First-principles data

When a (010)-oriented O7Sc2Zr2 surface (C2/m) (4.4 Å film) is calculated with r²SCAN, the ionization energy is 6.26 eV. When a (11-20)-oriented Al4InP3Sb2 surface (R3m) (4.1 Å film) is calculated with GGA-PBEsol, the ionization energy is 5.52 eV. When a freestanding sheet of I2La2Sn (P-3m1) (1 layer) is calculated with HSE06+D3, the ionization energy is 4.70 eV. We ran HSE on the (010) surface of Mg3Se2Te (Cc) (19.4 Å film) and found that its ionization energy is 6.59 eV.